First-principles data

non-crystalline InGaZnO<sub>4</sub> formed by cooling at 270 kelvin per picosecond, Zn atom (bonded to 4 O; 2.78 Å from the defect) at an O vacancy holding two H (charge 0; as two H on metals; the missing O was bonded to 2 Ga and 1 Zn; nearest metals Zn at 1.8 Å, Ga at 2.0 Å, Ga at 2.2 Å, In at 3.6 Å and Zn at 3.7 Å) / LAK on r2SCAN geometries (remark: such values missed their lab check; a learned potential made the glass; includes a lasting rearrangement of the glass) / QCC C_Q for Zn-67 -24.3 MHz
6-atom tin cluster on oxygen-covered Ru(0001) (1/4 monolayer, hcp hollows, 2×2), lowest-energy flat-lying configuration / r2SCAN+rVV10 (remark: the slab's magnetism may be an artefact) / closest Sn···Sn contact within the cluster 3.05 Å / closest contact with a surface Ru atom 2.63 Å / net Bader charge of the cluster 2.37 e / cluster net spin magnetic moment from Hirshfeld analysis 0.0 Bohr magnetons / metal–support adhesion energy of the whole cluster, with the free cluster held in its adsorbed shape (positive if bound) 14.83 eV
alpha-quartz SiO2 (space group P3221), Au on Si's site, net spin 1 μB at charge -2 and 0 μB at charge -3, in a metastable form at charge -2 / HSE06 (remark: an unsure charge correction; one vibration describes it poorly; such barriers missed their lab check, and real ones can be far lower) / classical electron trapping barrier from configuration-coordinate potential energy curves, defect charge -2 before capture 0.02 eV / E<sub>b</sub> (Marcus), electron capture, q = -2 0.01 eV
Al(CH<sub>3</sub>)<sub>3</sub>Br* + MoO<sub>2</sub>Br* → Al(CH<sub>3</sub>)<sub>2</sub>Br* + MoO<sub>2</sub>(CH<sub>3</sub>)Br* on Mo(321) / RPBE//rev-vdW-DF2 (remark: this method puts whole depositions too far uphill) / surface reaction energy ΔE, each adsorbate in its own cell -0.39 eV
Si(100)(2×1) with 0.5 ML OH and 0.5 ML H paired on each dimer, with OH confined to one side of the row, F atom (bonded to Si of the surface; one of 2 alike) of reacted SF6 (split into F4S (with no bond to the surface) and 2 × F (on Si)), areal coverage of 0.85 per square nanometer / PBEsol ΔSCF on r2SCAN+rVV10 geometries (remark: not checked against measurements; other products may be lower) / ΔBE(F 1s) vs. F bonded to S in SF<sub>6</sub>(g) -4.71 eV
hydroxylated monoclinic HfO2(001), with 7.6 bridging OH per nm², after adsorbing 7.6 HF per nm², 1.05 nm² cell / r2SCAN+rVV10 (remark: a rebuilt layer, which a real surface needn't reach; from a provisional projection) / ⟨ICOHP⟩ of F–Hf bonds, added F bound to 2 Hf -4.29 eV / ICOBI bond index of the F–Hf bonds, averaged over added F with Hf coordination number 2 0.42
Cu (space group Fm-3m, #225), cleavage through a sheet of Bi on Cu sites in the (111) plane, bismuth sheet concentration 4.52/nm², equivalent to 1 in every 4 primitive planar cells, neutral supercell, split at an interlayer distance of 2.06 Å / PBEsol on rescaled r2SCAN geometries (remark: not checked against measurements; the guests by themselves already part the crystal) / relaxed work of separation W<sub>sep</sub> (both surfaces combined) 1.041 J/m^2
amorphous SiO2 with one OH group to six Si (modelled as Si36O75H6), one Xe atom, at one cell's lowest site, centred 3.24 Å from the nearest atom of the undisturbed glass, closest contact Xe to O 3.29 Å, at rest / r2SCAN+rVV10 (remark: the glass is a bond-switching model) / net Bader charge of the xenon atom 0.04 e / maximum host-atom displacement 0.07 Å / energy cost of deforming the glass 0.02 eV